Computed values

We ran HISS+SOC on Zn<sub>5</sub>Si (P-62m) (in the unit cell of Cu<sub>5</sub>Si) (remark: doubtful) and found that its near-Fermi-level density of states (DOS, window half-width ≈ 0.2 eV) is 0.303 states/eV per atom. When NbZr3 (Pmm2) is calculated with HSE06, the near-Fermi-level density of states (DOS, window half-width ≈ 0.2 eV) is 0.804 states/eV per atom and the average band velocity magnitude at E<sub>F</sub> is 4.345 10⁵ m/s.